Within DD-PBE0 on HSE06 geometries, Pt on Al's site in wurtzite AlN [P63mc] (charge -1, spin 1, about Cs symmetry) is found to have a net spin on all the Al atoms of 0.10 electrons, a net spin on all the N atoms of 0.75 electrons and a net spin on all the Pt atoms of 1.15 electrons.
Ge on Al's site next to Mg on Al's site in alpha-Al2O3 [R-3c] (charge -1, spin 1/2, about C3 symmetry) was studied in r2SCAN on HSE06 geometries (remark: this charge is never the stable one), where its net spin on all the Al atoms equals 0.02 electrons, its net spin on all the Ge atoms equals 0.40 electrons, its net spin on all the Mg atoms equals 0.00 electrons and its net spin on all the O atoms equals 0.58 electrons.